Simulation summary

HSE06+D3 run on CuAuS4Cl2 in C2 finished: formation energy referenced to the C2221 phases of AuS2Cl and CuS2Cl = 1.416 meV atom⁻¹